Computed values

trigonal indium tin vanadium chloride (InSnVCl6) (P312)
functional: r2SCAN+U+rVV10
electrons per atom (filled shells, V 3d): 3.4
band centre from the valence band top (filled shells, V 3d): -2.49 eV
electrons per atom (filled shells, Cl 3p): 5.4
band centre from the valence band top (filled shells, Cl 3p): -3.31 eV

SrVTeO6 (P-31c)
functional: r2SCAN
electrons per atom (filled shells, O 2p): 5.0
band centre from the valence band top (filled shells, O 2p): -4.02 eV

orthorhombic yttrium aluminum telluride (Y2AlTe) (Cmcm)
functional: r2SCAN+rVV10
electrons per atom (filled shells, Y 4d): 2.1
band centre from the Fermi level (filled shells, Y 4d): -2.16 eV
electrons per atom (filled shells, Al 3p): 2.4
band centre from the Fermi level (filled shells, Al 3p): -1.73 eV
electrons per atom (filled shells, Te 5s): 1.6
band centre from the Fermi level (filled shells, Te 5s): -12.41 eV

K4CeY3Se8 (R-3m)
functional: r2SCAN+rVV10
electrons per atom (filled shells, K 3p): 6.0
band centre from the valence band top (filled shells, K 3p): -14.53 eV
electrons per atom (filled shells, Ce 5d): 1.8
electrons per atom (filled shells, Ce 4f): 1.2
band centre from the valence band top (filled shells, Ce 4f): -0.26 eV
electrons per atom (filled shells, Y 4d): 1.7

tetragonal barium silver silicide (Ba5AgSi2) (I4/mcm)
functional: r2SCAN
electrons per atom (filled shells, Ba 5p): 6.0
band centre from the Fermi level (filled shells, Ba 5p): -14.29 eV
electrons per atom (filled shells, Ag 4d): 9.9
band centre from the Fermi level (filled shells, Ag 4d): -4.61 eV
electrons per atom (filled shells, Si 3p): 4.0
band centre from the Fermi level (filled shells, Si 3p): -1.52 eV

monoclinic Ce(AsO4)Cl (C2/m)
functional: r2SCAN
electrons per atom (filled shells, As 4p): 1.1
band centre from the valence band top (filled shells, As 4p): -4.90 eV
electrons per atom (filled shells, O 2p): 4.8
band centre from the valence band top (filled shells, O 2p): -2.54 eV
electrons per atom (filled shells, Cl 3p): 5.3
band centre from the valence band top (filled shells, Cl 3p): -0.99 eV

rhombohedral rubidium lanthanum iridium oxide (Rb2La2IrO7) (R-3c)
functional: r2SCAN
electrons per atom (filled shells, Rb 4p): 5.9
band centre from the valence band top (filled shells, Rb 4p): -9.66 eV
electrons per atom (filled shells, La 5d): 1.2
band centre from the valence band top (filled shells, La 5d): -2.34 eV
electrons per atom (filled shells, La 4f): 0.2
band centre from the valence band top (filled shells, La 4f): -1.51 eV

Rh6IrPt5 (Immm)
functional: r2SCAN
electrons per atom (filled shells, Rh 4d): 8.2
band centre from the Fermi level (filled shells, Rh 4d): -2.93 eV
electrons per atom (filled shells, Ir 5d): 7.8
band centre from the Fermi level (filled shells, Ir 5d): -3.67 eV
electrons per atom (filled shells, Pt 5d): 8.8
band centre from the Fermi level (filled shells, Pt 5d): -3.95 eV

Mn2Co2GaGe (Pmc21)
functional: r2SCAN
electrons per atom (filled shells, Ga 4p): 2.7
band centre from the Fermi level (filled shells, Ga 4p): -3.68 eV
electrons per atom (filled shells, Ge 4s): 1.5
band centre from the Fermi level (filled shells, Ge 4s): -9.80 eV
electrons per atom (filled shells, Ge 4p): 3.2
band centre from the Fermi level (filled shells, Ge 4p): -4.30 eV

CoPd2Te6 (P-31m)
functional: r2SCAN+rVV10
electrons per atom (filled shells, Co 3d): 8.0
band centre from the Fermi level (filled shells, Co 3d): -1.82 eV
electrons per atom (filled shells, Pd 4d): 9.1
band centre from the Fermi level (filled shells, Pd 4d): -3.79 eV
electrons per atom (filled shells, Te 5s): 1.9
band centre from the Fermi level (filled shells, Te 5s): -11.65 eV

orthorhombic Y-Rh-Al compound YRhAl4 (Cmcm)
functional: r2SCAN
electrons per atom (filled shells, Y 4d): 2.3
band centre from the Fermi level (filled shells, Y 4d): -2.36 eV
electrons per atom (filled shells, Rh 4d): 8.5
band centre from the Fermi level (filled shells, Rh 4d): -3.23 eV
electrons per atom (filled shells, Al 3p): 2.1
band centre from the Fermi level (filled shells, Al 3p): -3.32 eV

orthorhombic cerium ytterbium sulfide (CeYbS3) (Cmcm)
functional: r2SCAN
electrons per atom (filled shells, S 3p): 4.6
band centre from the Fermi level (filled shells, S 3p): -2.51 eV